1. c-silicon, Al$_{\mathrm{Si}}$-Te$_{\mathrm{Si}}$ associate, charge 0, spin 1/2, about C3v symmetry, nucleus: Te with 3 Si at 2.62 Å and 1 Al at 2.69 Å, part of the defect, 2.62 Å from the atom with the most spin: r2SCAN on HSE06 geometries (remark: the cell is far too small for this state) Voronoi spin population of the atom 0.021 electrons
2. zinc-blende gallium phosphide, Ga$_{\mathrm{P}}$ center, charge 0, spin 1, about C3v symmetry, nucleus: P with 4 Ga at 2.33 to 2.36 Å, 4.0 Å from the atom with the most spin, mean of 3 alike: DD-PBE0 on HSE06 geometries (remark: the ground state is unsure) Voronoi spin population of the atom 0.023 electrons
3. 4H-silicon carbide, B$_{\mathrm{Si}}$-Mg$_{\mathrm{Si}}$ associate, 4H polytype, charge 0, spin 3/2, on the quasi-cubic site of Si and the quasi-cubic site of Si, about C1 symmetry, nucleus: Si with 4 C at 1.88 to 1.90 Å, 1.88 Å from the atom with the most spin: DD-PBE0 on HSE06 geometries (remark: the ground state is unsure) Voronoi spin population of the atom 0.008 electrons
4. monoclinic HfO2 in P21/c, W on Hf's site next to Y on Hf's site, charge 0, spin 1/2, about C1 symmetry, nucleus: Y with 7 O at 2.16 to 2.35 Å, part of the defect, 3.31 Å from the atom with the most spin: r2SCAN on HSE06 geometries Voronoi spin population of the atom 0.001 electrons
5. zircon-type hafnium silicate, vanadium at the hafnium position, charge -1, spin 1, about Cs symmetry, nucleus: Hf with 8 O at 2.10 to 2.29 Å, 3.52 Å from the atom with the most spin: DD-PBE0 on HSE06 geometries Voronoi spin population of the atom 0.002 electrons
6. bixbyite yttrium oxide, Ni$_{\mathrm{Y}}$ center, charge -1, spin 1, on the Y site with 6 O at a mean 2.28 Å, about S6 symmetry, nucleus: Y with 6 O at 2.22 to 2.36 Å, 3.97 Å from the atom with the most spin, mean of 6 alike: DD-PBE0 on HSE06 geometries Voronoi spin population of the atom 0.001 electrons
7. ordered Hf$_{0.5}$Zr$_{0.5}$O$_2$ in No. 7, N$_{\mathrm{O}}$-W$_{\mathrm{Hf}}$ associate, polar orthorhombic phase, Hf and Zr in alternate (001) planes, charge 0, spin 1/2, on the O site with 2 Hf and 1 Zr at a mean 2.11 Å, about C1 symmetry, nucleus: O with 1 W at 2.01 Å, 1 Hf at 2.05 Å and 1 Zr at 2.19 Å, 2.01 Å from the atom with the most spin: r2SCAN on HSE06 geometries Voronoi spin population of the atom 0.044 electrons
8. diamond-cubic germanium, Mn$_{\mathrm{i}}$ center, at the measured lattice, charge +2, spin 5/2, about Td symmetry, nucleus: Ge with 4 Ge at 2.44 to 2.45 Å, 5.02 Å from the atom with the most spin, mean of 4 alike: PBEsol on HSE06 geometries Voronoi spin population of the atom 0.022 electrons
9. zinc-blende gallium arsenide in No. 216, Si$_{\mathrm{Ga}}$-V$_{\mathrm{As}}$ associate, charge +1, spin 1/2, about Cs symmetry, nucleus: Ga with 3 As at 2.49 to 2.59 Å, 3.73 Å from the atom with the most spin, mean of 2 alike: r2SCAN on HSE06 geometries (remark: this charge is never the stable one) Voronoi spin population of the atom 0.044 electrons
10. monoclinic zirconia, Cl$_{\mathrm{O}}$-Ta$_{\mathrm{Zr}}$ associate, charge +1, spin 1/2, on the O site with 3 Zr at a mean 2.09 Å, about C1 symmetry, nucleus: Zr with 7 O at 2.04 to 2.25 Å, 3.34 Å from the atom with the most spin: HSE06 Voronoi spin population of the atom 0.013 electrons, s contribution to the site's PAW-sphere spin magnetisation 0.003 electrons, d contribution to the site's PAW-sphere spin magnetisation 0.009 electrons
11. low quartz (silica), Ga$_{\mathrm{Si}}$-S$_{\mathrm{O}}$ associate, charge 0, spin 1/2, about C1 symmetry, nucleus: Si with 3 O at 1.59 to 1.60 Å and 1 S at 2.12 Å, 2.12 Å from the atom with the most spin: DD-PBE0 on HSE06 geometries Voronoi spin population of the atom 0.006 electrons
12. A-type lanthanum oxide, Hf$_{\mathrm{La}}$-N$_{\mathrm{O}}$ associate, charge +1, spin 1/2, on the O site with 6 La at a mean 2.73 Å, about C1 symmetry, nucleus: Hf with 5 O at 2.04 to 2.19 Å and 1 N at 2.32 Å, part of the defect, 2.32 Å from the atom with the most spin: PBEsol on HSE06 geometries (remark: this charge is never the stable one) Voronoi spin population of the atom -0.011 electrons
13. zinc-blende Si$_{0.5}$Ge$_{0.5}$, Ag$_{\mathrm{Si}}$ center, an ordered alloy, charge 0, spin 1/2, about Cs symmetry, nucleus: Si with 4 Ge at 2.40 to 2.42 Å, 2.4 Å from the atom with the most spin, mean of 2 alike: r2SCAN on HSE06 geometries (remark: not the lowest state that a search found; not HSE06's ground state; may be spin-contaminated; sensitive to the k-mesh) Voronoi spin population of the atom -0.009 electrons
14. rutile titanium dioxide, Ag$_{\mathrm{Ti}}$ center, charge -2, spin 1/2, about C2h symmetry, nucleus: Ti with 6 O at 1.87 to 2.05 Å, 3.49 Å from the atom with the most spin, mean of 2 alike: DD-PBE0 on HSE06 geometries Voronoi spin population of the atom 0.014 electrons
15. tetragonal strontium titanate in No. 140, Co$_{\mathrm{Ti}}$ center, charge +1, spin 1, about C1 symmetry, nucleus: Co with 6 O at 1.75 to 1.99 Å, part of the defect and with the most spin: r2SCAN on HSE06 geometries (remark: a lower, rearranged state exists; some of the distortion may be the host's own) Voronoi spin population of the atom 1.400 electrons
16. β-silicon nitride in No. 176, P$_{\mathrm{Si}}$-Ti$_{\mathrm{Si}}$ associate, charge -2, spin 1/2, about C1 symmetry, nucleus: Si with 4 N at 1.69 to 1.76 Å, 3.02 Å from the atom with the most spin: DD-PBE0 on HSE06 geometries Voronoi spin population of the atom 0.018 electrons
17. theta-alumina, Hf$_{\mathrm{Al}}$-Hf$_{\mathrm{Al}}$ associate, charge +1, spin 1/2, on the Al site with 6 O at a mean 1.93 Å and the Al site with 6 O at a mean 1.93 Å, about Cs symmetry, nucleus: Al with 4 O at 1.74 to 1.78 Å, 3.28 Å from the atom with the most spin, mean of 2 alike: HSE06 Voronoi spin population of the atom 0.002 electrons, s contribution to the site's PAW-sphere spin magnetisation 0.001 electrons, l = 1 component of the spin population in the atom's PAW sphere 0.001 electrons
18. cubic indium phosphide in No. 216, Ga$_{\mathrm{P}}$ center, charge +3, spin 1/2, about Cs symmetry, nucleus: In with 3 P at 2.51 to 2.56 Å and 1 Ga at 2.78 Å, 2.78 Å from the atom with the most spin, mean of 2 alike: PBEsol on HSE06 geometries (remark: this charge is never the stable one) Voronoi spin population of the atom 0.121 electrons
19. InGaZnO4 in P2/m, Li on Zn's site next to Zn on Ga's site, Ga and Zn ordered in rows, charge +1, spin 3/2, about C1 symmetry, nucleus: Zn with 5 O at 1.94 to 2.20 Å, part of the defect, 5.18 Å from the atom with the most spin: DD-PBE0 on HSE06 geometries Voronoi spin population of the atom -0.004 electrons
20. disilicon dinitride oxide in No. 36, F$_{\mathrm{O}}$-F$_{\mathrm{O}}$ associate, charge -1, spin 1/2, about Cs symmetry, nucleus: F with 2 Si at 1.89 to 1.92 Å, part of the defect, 1.89 Å from the atom with the most spin: r2SCAN on HSE06 geometries (remark: this charge is never the stable one) Voronoi spin population of the atom 0.090 electrons